Calculated properties

According to DFT-PBE, GeSc2SeTe3 (space group Imm2) (+4.5% biaxial strain in the (100) plane) has a maximum first-shell bond length around selenium of 2.932 Å and a relative change in the (100) interplanar spacing of -1.034 %. At the PBE+D3(BJ) level, HfSSe (space group #6) ((001) in-plane biaxial strain of -0.5%) shows a maximum first-shell bond length around selenium of 2.669 Å and a relative change in the (001) interplanar spacing of 0.197 %. According to DFT-PBEsol, VOSe (space group #65) (uniaxial strain ε = -1.2% along [100]) has a maximum first-shell bond length around selenium of 2.523 Å and an average transverse strain of 0.277 %. At the PBE+D3(BJ) level, P4SeS5 (space group Cm) (at 2 GPa) shows a maximum first-shell bond length around selenium of 2.454 Å and a volume strain ε_V of -6.625 %. At the DFT-PBEsol level, Pb₄SSe₂Te (space group #12) (uniaxial strain ε = +1% along [010]) shows a maximum first-shell bond length around selenium of 3.071 Å and an average transverse strain of -0.325 %. At the DFT-PBE level, copper iron tin selenide (space group #42) ((100) in-plane biaxial strain of -1.6%) shows a maximum first-shell bond length around selenium of 2.667 Å and a relative change in the (100) interplanar spacing of 1.392 %. At the DFT-PBE level, FeTeSe (space group #31) ((001) in-plane biaxial strain of -1%) shows a maximum first-shell bond length around selenium of 2.744 Å and a relative change in the (001) interplanar spacing of 0.335 %. According to DFT-PBEsol, Mg₂Cd₂Te₃Se (space group #5) ((001) in-plane biaxial strain of -1.5%) has a maximum first-shell bond length around selenium of 2.659 Å and a relative change in the (001) interplanar spacing of 1.784 %. At the r2SCAN+D3(BJ) level, CuSe2O5 (space group C2/c) (+0.75% biaxial strain in the (010) plane) (remark: not the ground state) shows a maximum first-shell bond length around selenium of 1.839 Å and a relative change in the (010) interplanar spacing of -0.617 %. At the rev-vdW-DF2 level, ordered SnS₀.₅Se₀.₅ (space group #38) ((001) in-plane biaxial strain of -0.5%) shows a maximum first-shell bond length around selenium of 2.952 Å and a relative change in the (001) interplanar spacing of 0.145 %. At the rev-vdW-DF2 level, ordered GeS₀.₂₅Se₀.₇₅ (space group #6) ((001) in-plane biaxial strain of +1.2%) shows a maximum first-shell bond length around selenium of 2.614 Å and a relative change in the (001) interplanar spacing of -0.439 %. According to DFT-r2SCAN, SnGeS₃Se (space group #1) ((001) in-plane biaxial strain of +3%) has a maximum first-shell bond length around selenium of 2.541 Å and a relative change in the (001) interplanar spacing of -3.410 %.